Computed values

Mg2CoF6 [R3, #146] by r2SCAN+U → mean on site force constant (Mg) 198 N/m, mean on site force constant (Co) 214 N/m, mean on site force constant (F) 122 N/m